Li4(PO4)F (P2_1, monoclinic); DD-r²SCANH; computed bandgap energy 11.0 eV
Li2SrTiSe4 (Fddd, orthorhombic); PBE; computed bandgap energy 1.3 eV
RhSeI (F-43m, cubic); HSE06; computed bandgap energy 1.8 eV
UMo7 (Im-3m, cubic); PBE; computed bandgap energy 0.0 eV
Rb2LiAs7 (R3, rhombohedral); an optimally tuned hybrid with spin-orbit coupling; computed bandgap energy 2.7 eV
Cs2HgCl4 (I4/mmm, tetragonal); evGW0; computed bandgap energy 3.2 eV
CuInSnSe4 (I-4, tetragonal); HSEsol; computed bandgap energy 1.3 eV; vs measured: CuInSnSe4 (tetragonal): band gap = 0.71 eV
Y2Mn7O10 (C2/m, monoclinic); r²SCAN+U; computed bandgap energy 2.1 eV